Simulation summary

crystal, symmetry, method, heat of formation [eV atom⁻¹]
Hf2Au3, P4/nmm, r2SCAN meta-GGA, -0.6
Cr2PdS4, "Fd-3m, no. 227", r2SCAN meta-GGA, -0.8
C14H9Cl2N3O3S, "P-1, no. 2", r2SCAN+rVV10, -0.1
C8H6F3IO6S, "P-1, no. 2", r2SCAN+rVV10, -0.7
ZnEuCsSe3, "Cmcm, no. 63", r2SCAN+rVV10, -1.5
In3RhCa3Ge2, "P-62m, no. 189", r2SCAN meta-GGA, -0.7
Au2LaO4, "I41/a, no. 88", r2SCAN meta-GGA, -1.5
CrTiSi, "P4/nmm, no. 129", r2SCAN meta-GGA, -0.5
Bi2InLa6Te3, "C2/m, no. 12", r2SCAN+rVV10, -1.5
Al2Ag3Sr, "Pnma, no. 62", r2SCAN meta-GGA, -0.3
Mg4Ag15Al, P4/mmm, r2SCAN meta-GGA, -0.1
VCuRb2Te4, "Fddd, no. 70", r2SCAN+rVV10, -0.7
TlYSe2O8, "P-3m1, no. 164", r2SCAN meta-GGA, -1.5
Ag3Pb4F12, Im-3, r2SCAN meta-GGA, -2.0
Cu2RbFrPo2, "Cm, no. 8", r2SCAN+rVV10, -0.5
VBi2Se4, "C2/m, no. 12", r2SCAN+rVV10, -0.6
Ca4GeS5, I4, r2SCAN meta-GGA, -2.0
Ga2MnZr8, "Immm, no. 71", r2SCAN meta-GGA, -0.2
Ta3W4Mo2, P-3m1, r2SCAN meta-GGA, -0.1
Ti3Ge, "I4/mmm, no. 139", r2SCAN meta-GGA, -0.4
GaFeMnCr, "F-43m, no. 216", r2SCAN meta-GGA, 0.0
AuBa3, "Cmcm, no. 63", r2SCAN+rVV10, -0.4
ScCoKBr6, "C2, no. 5", r2SCAN+U+rVV10, -1.5
NbV3Pd12, P4/mmm, r2SCAN meta-GGA, -0.3
CuIrLa2, "P21/m, no. 11", r2SCAN meta-GGA, -0.5
InMgBa, "P4/nmm, no. 129", r2SCAN meta-GGA, -0.4
HfFe4Zn8, I4/mmm, r2SCAN meta-GGA, 0.0
BaCa2Zn2Sn2, R-3m, r2SCAN meta-GGA, -0.5
Hf3ScN2, "P-3m1, no. 164", r2SCAN meta-GGA, -1.3
Cr2YLuO8, "F222, no. 22", r2SCAN+U, -2.8
Ti4CuGa, Cmmm, r2SCAN meta-GGA, -0.2
Ga4La3Si2, "C2/m, no. 12", r2SCAN meta-GGA, -0.8